Computed values

[GFN1-xTB (tight binding)] monoclinic GeSi2N4 in No. 6, -1.6% uniaxial strain parallel to [001]: cell volume per atom = 11.7 Å3/atom
[MACE-MPA-0 (machine-learned potential)] orthorhombic lithium nitridoferrate(III) in No. 72: cell volume per atom = 9.3 Å3/atom